First-principles data

Formula	System	Theory	Remark	Shortest edge length of the pseudo-cubic unit cell [angstrom]	Intermediate edge length of the pseudocubic cell [angstrom]	Longest pseudocubic lattice constant [angstrom]
t-phase ZrO$_2$ (space group P42/nmc) with 3.12 cation% Zn and 3.12 cation% W	stress-free, Zr$_{30}$ZnWO$_{64}$ SQS supercell, one configuration	DFT-LDA	not checked against measurements	5.029	5.032	5.114
vacancy-compensated Mg-doped Hf$_{0.5}$Zr$_{0.5}$O$_2$ in the antipolar Pbca structure, 3.12% Mg on cation sites, 1.56% V_O on O sites	-3% biaxial strain relative to the polar phase's (001) plane, lowest-energy orientation for this phase, one Zr$_{16}$Hf$_{15}$MgO$_{63}$ SQS cell	DFT-LDA	not checked against measurements	4.846	5.032	5.237
antipolar orthorhombic (Pbca) HfO2 with Ti on 6.25% of the cation sites	clamped to the polar phase's (111) plane at -1% biaxial strain, in its own lowest orientation, one quasi-random Hf30Ti2O64 cell	DFT-LDA	not checked against measurements	4.918	4.969	5.146
monoclinic (P21/c) ZrO2 with Ce on 6.25% of the cation sites	clamped to the polar phase's (111) plane at +2% biaxial strain, in its own lowest orientation, one quasi-random Zr30Ce2O64 cell	r2SCAN meta-GGA	not checked against measurements	5.016	5.173	5.373
indium and tantalum co-doped ZrO$_2$, antipolar orthorhombic phase (Pbca), at 6.25% and 6.25% of cation sites, respectively	stress-free, Zr$_{28}$In$_2$Ta$_2$O$_{64}$ SQS supercell, one configuration	DFT-LDA	not checked against measurements	4.981	5.028	5.204
P21/c monoclinic phase of Hf$_{0.5}$Zr$_{0.5}$O$_2$ with Nd dopants at 18.8% of cation sites and charge-neutralizing O vacancies at 4.69% of sites	stress-free, Hf$_{13}$Zr$_{13}$Nd$_6$O$_{61}$ SQS supercell, one configuration	r2SCAN meta-GGA	not checked against measurements; a more distorted form of the stress-free monoclinic phase is lower	5.242	5.250	5.383
(Lu, Ta) co-doped monoclinic Hf$_{0.5}$Zr$_{0.5}$O$_2$ (P21/c) with 12.5% Lu and 12.5% Ta on the cation sites	stress-free, Hf$_{12}$Zr$_{12}$Lu$_4$Ta$_4$O$_{64}$ SQS supercell, one configuration	DFT (PBEsol)	not checked against measurements	5.112	5.199	5.280
t-phase Hf$_{0.5}$Zr$_{0.5}$O$_2$ (P42/nmc) with 12.5% La (cation-site basis) and 3.12% compensating O vacancies (O-site basis)	0% biaxial strain relative to the polar phase's (111) plane, lowest-energy orientation for this phase, one Hf$_{14}$Zr$_{14}$La$_4$O$_{62}$ SQS cell	DFT-LDA	not checked against measurements; the tetragonal cell is distorted, and is tetragonal only on average	5.102	5.127	5.128
t-phase HfO$_2$ (P42/nmc) with 12.5% Al (cation-site basis) and 3.12% compensating O vacancies (O-site basis)	-2% biaxial strain relative to the polar phase's (111) plane, lowest-energy orientation for this phase, one Hf$_{28}$Al$_4$O$_{62}$ SQS cell	DFT (PBEsol)	not checked against measurements; the tetragonal cell is distorted, and is tetragonal only on average	5.012	5.049	5.131
antipolar Pbca phase of HfO$_2$ with 3.12% of anion sites occupied by N and 1.56% of O sites left vacant for charge compensation	supercell of Hf$_{32}$O$_{61}$N$_2$, σ$_{ij}$ = 0 for all components	r²SCAN+rVV10	not checked against measurements	4.997	5.067	5.217
monoclinic (P21/c) HfO2 with Mg on 9.38% of the cation sites and compensating vacancies on 4.69% of the O sites	stress-free, one quasi-random Hf29Mg3O61 cell	r²SCAN+rVV10	not checked against measurements	5.111	5.124	5.268
polar orthorhombic (Pca21) ZrO2 with Ca on 3.12% of the cation sites and compensating vacancies on 1.56% of the O sites	clamped to the polar phase's (111) plane at +1% biaxial strain, in its own lowest orientation, one quasi-random Zr31CaO63 cell	r2SCAN meta-GGA	not checked against measurements	5.097	5.131	5.311
Sn-doped monoclinic Hf$_{0.5}$Zr$_{0.5}$O$_2$ (P21/c) with 6.25% of cation sites substituted	-2% biaxial strain relative to the polar phase's (001) plane, lowest-energy orientation for this phase, one Hf$_{15}$Zr$_{15}$Sn$_2$O$_{64}$ SQS cell	DFT-LDA	not checked against measurements	4.896	5.097	5.310
Ge-doped monoclinic HfO$_2$ (P21/c) with 25% of cation sites substituted	stress-free, Hf$_{24}$Ge$_8$O$_{64}$ SQS supercell, one configuration	DFT (PBEsol)	not checked against measurements; the monoclinic phase is strongly distorted	4.998	5.017	5.335
vacancy-compensated Sb-doped Hf$_{0.5}$Zr$_{0.5}$O$_2$ in the antipolar Pbca structure, 12.5% Sb on cation sites, 3.12% V_O on O sites	stress-free, Hf$_{14}$Zr$_{14}$Sb$_4$O$_{62}$ SQS supercell, one configuration	DFT (PBEsol)	not checked against measurements	5.061	5.113	5.245
monoclinic (P21/c) Hf$_{0.5}$Zr$_{0.5}$O$_2$ with Y on 12.5% and Ge on 6.25% of cation sites and compensating vacancies on 3.12% of O sites	stress-free, Hf$_{13}$Zr$_{13}$Y$_4$Ge$_2$O$_{62}$ SQS supercell, one configuration	r²SCAN+rVV10	not checked against measurements	5.160	5.201	5.274